Simulation summary

r2SCAN run on Ba₂CdAs₂ (Pnma, orthorhombic) finished: E_f = -1.2 eV/atom
PBEsol run on Ta₃AuC₂Sb (P2₁/m, monoclinic) finished: E_f = -0.5 eV/atom
r2SCANh run on PbCu₁₆In₈B₇Se₃₁Cl (P1, triclinic) finished: calculated Eg = 1.5 eV
r2SCAN+rVV10 run on Ba₂PbMoO₆ (P2₁/c, monoclinic) finished: conduction-band effective mass = 0.83 mₑ